Q: What does HSE06 ΔSCF give for a Zn atom (bonded to 4 O at 1.90 to 2.12 Å; 4.0 Å from the defect's centre; 2.1 Å into the amorphous In3GaZn2O8 from the interface) at an O vacancy with added 2 H (charge +4; 0.7 Å into the amorphous HfO2 from the interface) in a stack of amorphous HfO₂ film on amorphous In₃GaZn₂O₈ (remark: atoms' shifts narrowly missed their lab check; one small model of the interface; includes a wider rearrangement of the stack; the passivant doesn't stay bonded at the defect)?
A: The Zn 2p core-level shift with respect to the mean binding energy in the interior of a-In₃GaZn₂O₈ without the defect is 0.62 eV.

Task: estimate the r2SCAN+rVV10 result for the band of the Si-O stretch of OH bonded to Si (2 modes per cell) at the reacting site before the step O-H* + SiMe3(NMe2) → O-SiMe3* + HNMe2 on β-Si3N4(0001) with 6.0 OH and 6.0 NH per nm² (1.5 nm² cell) (remark: such values missed their lab check in r2SCAN+rVV10).
Answer: position of the band's lowest-lying mode in the harmonic approximation 917 1/cm and highest harmonic frequency in the band 923 1/cm

Q: What does HISS give for (V_N + O) near the interface of polar-oriented GaN with overlying SiO₂ (distance from interface 2 5.9 Å, within GaN, (0001̄) N-face in contact with SiO₂) (remark: one site in one model; not checked against measurements)?
A: The O binding energy at fixed charge state q = +1 (free-atom reference, positive = bound) is 8.14 eV, the binding energy with respect to free atomic oxygen for a mid-gap Fermi level in GaN (positive means favourable) is 8.14 eV and the binding energy with respect to free atomic oxygen for a Fermi level at the GaN conduction-band edge (positive means favourable) is 7.16 eV.

Q: What does r2SCAN give for an O atom (bonded to 2 In and 1 Ga; 3.55 Å from the defect) at an O vacancy (charge +2; the missing O was bonded to 2 In, 1 Ga and 1 Zn; nearest metals In at 2.4 Å, In at 2.5 Å, Ga at 2.6 Å, Zn at 2.9 Å and Zn at 3.0 Å) in amorphous In-Ga-Zn oxide (In:Ga:Zn = 3:2:1) (remark: not checked against measurements; a learned potential made the glass; without the cell's charged background, about 0.2 eV higher per unit of positive charge; with the core hole its sign may differ)?
A: The O 1s XPS binding energy shift (initial-state approximation) referenced to the mean of all O sites in the defect-free film is 0.16 eV and the initial-state chemical shift of the O 1s XPS binding energy from the same atom's defect-free value is 0.06 eV.